amorphous gallium zinc oxide with an atomic Ga:Zn ratio of 1:5, O vacancy (charge +1; the missing O was bonded to 1 Ga and 2 Zn; nearest metals Zn at 1.7 Å, Zn at 1.8 Å, Ga at 2.5 Å, Zn at 2.7 Å and Zn at 2.8 Å) by HSE (remark: not checked against measurements; a learned potential made the glass) → excess energy over the mean of the next higher and next lower charge states (positive means never the ground state) 0.27 eV
a-InGaZnO4 (cooling rate 270 K/ps), O vacancy (charge +1; the missing O was bonded to 2 In and 1 Ga; nearest metals In at 2.0 Å, In at 2.1 Å, Ga at 2.3 Å, Ga at 3.5 Å and In at 3.8 Å) by HSE (remark: not checked against measurements; a learned potential made the glass) → excess energy over the mean of the next higher and next lower charge states (positive means never the ground state) 0.41 eV
amorphous indium gallium oxide with an atomic In:Ga ratio of 1:5, O vacancy holding one H (charge 0; as H on metal; the missing O was bonded to 1 In and 2 Ga; nearest metals Ga at 1.9 Å, In at 2.1 Å, Ga at 2.1 Å, Ga at 3.1 Å and Ga at 3.6 Å) by HSE (remark: not checked against measurements; a learned potential made the glass) → excess energy over the mean of the next higher and next lower charge states (positive means never the ground state) 0.53 eV